{"formula": "gallium zinc oxide (amorphous, 5 Ga per 1 Zn)", "case": "Ga atom (bonded to 4 O at 1.81 to 1.86 Å) (the higher in coupling of 2 such), melt-quench model no. 6, without defects", "xc": "r²SCAN with semicore states", "remark": "such values missed their lab check; a learned potential made the glass; the sign means little, as η is near 1", "gallium-71 quadrupolar coupling C_Q [MHz]": 16.1}
{"formula": "gallium zinc oxide (amorphous, 1 Ga per 1 Zn)", "case": "Ga atom (bonded to 4 O; 3.19 Å from the defect) at an O vacancy holding one H (charge +1; as H on metal; the missing O was bonded to 2 Ga and 1 Zn; nearest metals Ga at 1.8 Å, Zn at 2.1 Å, Ga at 2.8 Å, Zn at 2.9 Å and Ga at 3.2 Å)", "xc": "HSE06 on r²SCAN geometries", "remark": "such values missed their lab check; a learned potential made the glass", "gallium-71 quadrupolar coupling C_Q [MHz]": 14.9}
{"formula": "amorphous In-Ga-Zn-O (In:Ga:Zn = 1:4:1)", "case": "Ga atom (bonded to 4 O; 3.68 Å from the defect) at an O vacancy holding two H (charge 0; as two H on metals; the missing O was bonded to 3 Ga; nearest metals Ga at 2.1 Å, Ga at 2.3 Å, Ga at 2.9 Å, Zn at 3.0 Å and Ga at 3.2 Å)", "xc": "r2SCAN", "remark": "such values missed their lab check; a learned potential made the glass; includes a lasting rearrangement of the glass", "gallium-71 quadrupolar coupling C_Q [MHz]": -13.5, "electric-field-gradient (EFG) asymmetry η": 0.85}
{"formula": "gallium zinc oxide (amorphous, 2 Ga per 1 Zn)", "case": "Ga atom (bonded to 4 O; 3.14 Å from the defect) at interstitial H (charge -1; as a hydroxyl; nearest metals Zn at 2.3 Å, Ga at 2.5 Å, Ga at 3.1 Å, Zn at 3.4 Å and Ga at 3.4 Å)", "xc": "HSE06 on r²SCAN geometries", "remark": "such values missed their lab check; a learned potential made the glass; metals trap two of the electrons", "gallium-71 quadrupolar coupling C_Q [MHz]": -19.7}
{"formula": "amorphous Ga2O3", "case": "Ga atom (bonded to 4 O at 1.83 to 1.88 Å) (the lower in coupling of 2 such), defect-free, quenched sample 6", "xc": "LAK on r²SCAN geometries", "remark": "such values missed their lab check; a learned potential made the glass", "gallium-71 quadrupolar coupling C_Q [MHz]": 8.1}
{"formula": "indium gallium oxide (amorphous, 1 In per 5 Ga)", "case": "Ga atom (bonded to 4 O at 1.82 to 1.89 Å) (the 3rd highest in coupling of 4 such), melt-quench model no. 4, without defects", "xc": "r²SCAN with semicore states", "remark": "such values missed their lab check; a learned potential made the glass; the sign means little, as η is near 1", "gallium-71 quadrupolar coupling C_Q [MHz]": 14.7}
{"formula": "amorphous In-Ga-Zn oxide (In:Ga:Zn = 2:3:1)", "case": "Ga atom (bonded to 4 O; 2.98 Å from the defect) at an O vacancy holding one H (charge +1; as H on metal; the missing O was bonded to 1 In, 2 Ga and 1 Zn; nearest metals Ga at 2.0 Å, Zn at 2.1 Å, In at 2.3 Å, Ga at 2.4 Å and Ga at 3.4 Å)", "xc": "r2SCAN", "remark": "such values missed their lab check; a learned potential made the glass; includes a lasting rearrangement of the glass", "gallium-71 quadrupolar coupling C_Q [MHz]": -12.0, "electric-field-gradient (EFG) asymmetry η": 0.41}
{"formula": "indium gallium oxide (amorphous, 1 In per 2 Ga)", "case": "Ga atom (bonded to 5 O; 3.34 Å from the defect) at an O vacancy holding one H (charge -1; as H on metal; the missing O was bonded to 2 In and 1 Ga; nearest metals Ga at 1.6 Å, In at 2.4 Å, In at 2.5 Å, Ga at 3.2 Å and Ga at 3.4 Å)", "xc": "LAK on r²SCAN geometries", "remark": "such values missed their lab check; a learned potential made the glass; metals trap two of the electrons, and in HSE06 such forms are almost never as stable as charge +1; includes a lasting rearrangement of the glass", "gallium-71 quadrupolar coupling C_Q [MHz]": 20.2}